According to r2SCAN, amorphous B0.37Al0.29Si0.25Ti0.09O1.67 (remark: a learned potential made the glass) has a static k value of 5.265.
According to r2SCAN, amorphous Fe0.41Zr0.19Co0.18P0.22 (remark: a learned potential made the glass) has a specific mass of 7.01 g/cc.
According to r2SCAN+rVV10, amorphous carbon-hydrogen (53 at.% C and 47 at.% H, 1.715 g/cc) (remark: a learned potential made the glass) has a minimum thermal conductivity κ_min at 300 K from the Cahill model of 1.8 W/m·K, a glass-limit thermal conductivity from Cahill's formula for T ≫ Θ_D of 2.8 W/m·K, a compressional wave velocity of 8.46 km s⁻¹ and a shear sound velocity of 4.52 km s⁻¹.
According to r2SCAN+rVV10, amorphous Si0.27Al0.21Te0.52O1.89 (remark: a learned potential made the glass) has a specific mass of 4.20 g/cc.